Compound, Symmetry, Functional, Mean Bader basin volume (La) [Å³], Mean Bader basin volume (Sc) [Å³], Mean Bader basin volume (Ga) [Å³]
LaScGa, Cmcm, r2SCAN, 28.6, 17.5, 35.5